formula & case & theory & result \\
\hline
gaseous CBr2 & name: dibromomethylene & ωB97X-D3(BJ) & center-to-ligand C-Br separation 1.867 angstrom; angle between two C–Br bonds 110 degrees \\
gaseous CBrI3 & name: bromotriiodomethane & ωB97X-D3(BJ) & C–Br distance 1.921 angstrom; center-to-ligand C-I separation 2.119 angstrom; min ∠Br-C-I 109 degrees; maximum Br–C–I valence angle 110 degrees; smallest ∠(I–C–I) 109 degrees; maximum bond angle θ(I-C-I) 110 degrees \\